Simulation summary

| compound | space group | system | functional | remark | energy relative to its best terrace site [eV] |
|---|---|---|---|---|---|
| Ru | P63/mmc | adsorbed atomic Br on the (0001) surface, unreconstructed, with the B step (close-packed, with a triangular microfacet), on the vicinal (01-19) surface with terraces 10.5 Å wide on average, between A and B steps in turn, one Br per 8.1 Å of step, with Br in the terrace's middle, in an hcp hollow, bonded to 3 Ru of the terrace | DFT-PBEsol | not checked against measurements | 0.08 |
| Cu | Fm-3m, #225 | atomic Si adsorbate on the (111)-oriented surface, unreconstructed vicinal (557) surface with A-type steps (close-packed, square microfacet), terrace width 12.4 Å, one Si per 7.6 Å of step length, Si in the hcp hollow site at the terrace center, bound to 3 terrace Cu atoms | DFT-PBEsol | not checked against measurements | 0.04 |
| Al | Fm-3m | adsorbed atomic O on the (111) surface, unreconstructed, with the B step (close-packed, with a triangular microfacet), on the vicinal (332) surface with terraces 13.1 Å wide, one O per 8.5 Å of step, with O at the step, in an fcc hollow, bonded to 2 Al of the step's edge and 1 Al of the terrace | r²SCAN+rVV10 on rescaled PBEsol geometries | not checked against measurements | 0.08 |